Calculated properties

r2SCAN+rVV10 run on C21H12F3NO3 in P-1 finished: closest H–O contact distance = 1.03 angstrom, closest C–H contact distance = 1.08 angstrom, closest C–O contact distance = 1.21 angstrom, closest C–N contact distance = 1.31 angstrom, closest C–F contact distance = 1.34 angstrom, minimum C–C interatomic distance = 1.35 angstrom